First-principles data

reaction Ru(acac)2(CO)2* + O* → Ru(acac)2(CO)* + CO2* on Ru(0001) precovered with 7.5 O per nm², 1.59 nm² cell, acac: acetylacetonate by RPBE//rev-vdW-DF2 (remark: only an estimate, as no saddle converged) → activation barrier from the separately adsorbed reactants 2.09 eV
c-[CCH₂CHCHCCH₂CHCH]* + O* → c-[CCH₂CHCHCCHCHCH]* + OH* on Rh(100) by rev-vdW-DF2 (remark: this method missed its lab check; a lower path, on which other bonds change too, may exist) → activation barrier from the separately adsorbed reactants 1.04 eV
MoI₄* + Zn* → MoI₃* + ZnI* over Mo(110) at an Zn precoverage of 14.3 per nm², 1.12 nm² cell by optB88-vdW//rev-vdW-DF2 (remark: the same calculation in rev-vdW-DF2 missed its lab check on clean surfaces' barriers; the path's real top is probably higher; only an estimate, as no saddle converged) → activation barrier from the separately adsorbed reactants 0.33 eV
reaction Mo((CH3)3CN)2(N(CH3)2)2* + H* → Mo((CH3)3CN)2(N(CH3)2)* + HN(CH3)2* on Si-terminated hexagonal MoSi2(10-11) by RPBE//rev-vdW-DF2 (remark: a much lower path may exist; only an estimate, as no saddle converged) → activation barrier from the separately adsorbed reactants 2.27 eV
NH₂* + O* → NH* + OH* over Si/Ti-terminated C54-TiSi₂(131), axes labelled so that a < b < c by RPBE//rev-vdW-DF2 (remark: a much lower path may exist) → activation barrier from the separately adsorbed reactants 1.45 eV
CHCHCHCHCH* + O* → CHCHCHCHC* + OH* step on the (111) surface of Pt by RPBE//rev-vdW-DF2 → activation barrier from the separately adsorbed reactants 1.28 eV
reaction Cu(P(CH3)3)(Cp)* + H* → Cu(P(CH3)3)* + CpH* on Al-terminated θ-CuAl2(001) precovered with 16.4 H per nm², 1.83 nm² cell by RPBE//rev-vdW-DF2 (remark: the surface itself rearranges; the layer rearranges into a higher form than its reference, and a lower one may exist; the barrier may be too high, as the path starts above the reactants' lowest state; may include a further rebuilding of the surface; DFT didn't follow the whole path) → activation barrier from the separately adsorbed reactants 0.43 eV
IrF₂* + H* → IrF* + HF* step on the (100) surface of Ir by RPBE//rev-vdW-DF2 → activation barrier from the separately adsorbed reactants 0.53 eV
the reaction Zr(MeCp)* + H* → Zr* + MeCpH* on Al-terminated D023-ZrAl3(110), MeCpH: 1-methylcyclopentadiene by r2SCAN+rVV10//rev-vdW-DF2 (remark: the same calculation in rev-vdW-DF2 missed its lab check; the path's real top is probably higher; a lower minimum lies just before the saddle; only an estimate, as no saddle converged) → activation barrier from the separately adsorbed reactants 3.08 eV
surface reaction Al(CH₃)₂Cl* + NiCl₂* ⟶ Al(CH₃)₂Cl₂* + NiCl* on the Al/Ni-terminated NiAl(110) slab by r2SCAN+rVV10//rev-vdW-DF2 (remark: the same calculation in rev-vdW-DF2 missed its lab check; further bonds break past the saddle) → activation barrier from the separately adsorbed reactants 0.35 eV
the reaction CH3O* + NH3* → CH3OH* + NH2* on Hf/N-terminated HfN(100) by rev-vdW-DF2 (remark: this method missed its lab check; a lower minimum lies just before the saddle) → activation barrier from the separately adsorbed reactants 1.03 eV
the reaction hfac* + H2O2* → Hhfac* + OOH* on Cu(111), Hhfac: hexafluoroacetylacetone (enol), hfac: hexafluoroacetylacetonate by rev-vdW-DF2 (remark: this method missed its lab check; a lower minimum lies just before the saddle; the top lies below the separated reactants or products) → activation barrier from the separately adsorbed reactants -0.02 eV